First-principles data

When Na_Ca in Ba1 Ca1 Se3 Zn1 (Cmcm) (on 1 of 6 sublattice sites) is calculated with r²SCAN, the lattice constant a is 4.231 Å, the lattice constant b is 14.25 Å, the lattice constant c is 11.05 Å, the mean distance from the doped site to its 6 nearest neighbours is 2.979 Å and the change in volume per atom is 0.369 %.
We ran HSE on neutral V_Ti (site 1 of 2) in Hf1 N6 Ti3 Zr2 (P2/m) (24-atom cell, chemical potentials of the pure elements) (remark: doubtful: it includes the strain energy of another functional's geometry) and found that its defect formation energy is 2.05 eV.
We ran HSEsol on a (11-20) film of Rb3HCl2 (about 9 Å thick ({110} on the underlying cubic axes), with Tl for the outermost Rb) and found that its electron affinity is 1.03 eV.
We ran r2SCAN+D3(BJ) on Mg2 Pt1 Si1 Sr1 (I4mm) and found that its volume is 21.7 Å³/atom.
When a sheet of ilmenite-type SnTiO3 (R-3) (1 layer) is calculated with r2SCAN+rVV10, the mean distance to the nearest neighbour is 1.982 Å, the height between the outermost atoms is 4.401 Å and the lattice constant a is 5.056 Å.
When As_Si (site 8 of 10) in Si5 Sn1 (P1) (on 1 of 30 sublattice sites) is calculated with DFT-LDA (remark: doubtful: it includes the strain energy of another functional's geometry), the substitution energy is 0.44 eV.
We ran r2SCAN+rVV10 on Al1 Co2 W1 (P4/mmm) and found that its energy of formation is -0.19 eV/atom.
When neutral V_Zn in Zn3 Zr1 (Pm3̄m) (in the zirconium-rich limit, using a cell of 32 atoms) is calculated with r²SCAN, the defect formation energy is 1.31 eV.
When a slab model of the (101̄0) surface of Sb2 Te1 Y3 (t_film ≈ 11 Å, surface ∥ parent {211}_cubic, outermost Y → Sc) is calculated with HISS, the work function is 3.76 eV.
We ran HSE on Br_Se (site 2 of 2) in Ag2 Hg1 Se3 Si1 Te1 (Cm) (on 1 of 12 sublattice sites) and found that its calculated widest gap near the Fermi level is 0.690 eV and its calculated gap between filled and empty levels is 0.000 eV.
We ran GGA-PBEsol on a slab model of the (100) surface of Au5 Ni1 (approximately 13 Å in thickness, {100}-oriented in the parent tetragonal frame, zinc in place of the outermost gold) and found that its density of states within about 0.2 eV of the Fermi level is 0.453 states/eV per atom.
When Ta_Ti (8-fold site) in Ru3 Ti4 W1 (P4/mmm) (on 1 of 16 sublattice sites) is calculated with PET-OMat-S (machine-learned potential), the substitution energy is 0.42 eV.
When Br12 Ge1 Pb4 Sn1 (C2/m) is calculated with PET-OMAD-S (machine-learned potential) (remark: doubtful: it includes the strain energy of another functional's geometry), the energy of formation is -0.92 eV/atom.
We ran WC on Au_Ni in Al2 Ni1 O4 (I4₁/amd) (on 1 of 4 sublattice sites) and found that its density of states within about 0.4 eV of the Fermi level is 0.393 states/eV per atom, its spin polarisation near the Fermi level is -78.91 %, its net spin moment of the cell is 6.887 μB and its largest spin moment on one atom is 1.704 μB.
We ran vdW-DF3-opt2 on the As1 Sc4 Te3 (100) surface (I4/mmm) (film thickness 14.2 Å) and found that its work function is 3.56 eV.
When Al1 Ni3 Ta2 (P6₃/mmc) is calculated with HSE, the calculated band gap is 0.00 eV.
We ran r2SCAN+SOC on Sb_P in Ag3 P1 S4 (Pmn2₁) (on 1 of 4 sublattice sites) and found that its substitution energy is 0.81 eV.
When Pt_Rh (next to 8 Al and 6 Rh) in Al3 Cu1 Rh4 (Pmmm) (on 1 of 16 sublattice sites) is calculated with BEEF-vdW (remark: doubtful: it includes the strain energy of another functional's geometry), the substitution energy is 0.02 eV.
When a neutral Ca interstitial in Ca5P3H (P63/mcm) (36-atom cell) is calculated with r²SCAN (remark: doubtful: the moment doesn't fit the electron count, so bands are partly filled on this k-mesh), the net spin moment of the cell is 1.12 μB and the largest spin moment on one atom is 0.088 μB.
When the Cu1 Ge2 La2 Ni1 (112̄0) surface (P6̄m2) (film thickness 4.2 Å) is calculated with HISS+SOC (remark: doubtful: it includes the strain energy of another functional's geometry), the surface energy is 1.26 J/m2.
We ran r²SCAN on neutral V_F (next to 2 Y) in F8 Li1 Na1 Y2 (Cmcm) (24-atom cell, chemical potentials of the pure elements) and found that its defect formation energy is 6.89 eV.
When Rh_Mo in Mo1 P2 (Cmc2₁) (on 1 of 12 sublattice sites) is calculated with HSE, the substitution energy is 0.94 eV.
When Cl2 Co1 F2 Na2 (C2/m) is calculated with HSE (remark: doubtful), the calculated widest gap near the Fermi level is 4.630 eV.
We ran r2SCAN+D3(BJ) on As substituting for S (site 3 of 3) in Hg6S5Te (C2) (1 in 15) (remark: doubtful: two programs disagree under rev-vdW-DF2) and found that its lattice constant a is 7.389 Å and its lattice constant b is 4.254 Å.
We ran HISS on Sn_Ga in Ga1 Ir3 Sc2 (P3̄m1) (on 1 of 6 sublattice sites) and found that its density of states within about 0.4 eV of the Fermi level is 0.247 states/eV per atom.
We ran r²SCAN on Si substituting for Sb (next to 1 Ga and 3 In) in In3Ga2AlSb6 (Pm) (1 in 12) and found that its substitution energy is 1.09 eV.
When In substituting for Al in YAlGeO5 (Pbam) (1 in 4) is calculated with Hartree-Fock, the calculated widest gap near the Fermi level is 14.07 eV and the calculated gap between filled and empty levels is 14.07 eV.
When Co substituting for Ca in CaV2O5 (P21/m) (1 in 4) is calculated with HSE, the lattice constant a is 4.975 Å, the lattice constant b is 3.548 Å, the lattice constant c is 11.33 Å and the change in volume per atom is -0.948 %.
When a (110) film of W2PtPd3 (about 9 Å thick (on the ordered crystal's own axes), with Ag for the outermost Pd) is calculated with OFR2, the calculated band gap is 0.00 eV.
When ScIr6Si4 (P-6m2) is calculated with LAK, the density of states within about 0.4 eV of the Fermi level is 0.302 states/eV per atom.
When neutral V_Pb (site 4 of 4) in Pb7 Se6 Te1 (P1̄) (28-atom cell, chemical potentials of the pure elements) is calculated with AM05 (remark: doubtful: it includes the strain energy of another functional's geometry), the defect formation energy is 2.18 eV.
We ran PET-OMat-S (machine-learned potential) on a neutral In interstitial in YRuIn3 (Pm-3m) (30-atom cell, from the pure elements) and found that its defect formation energy is 2.93 eV.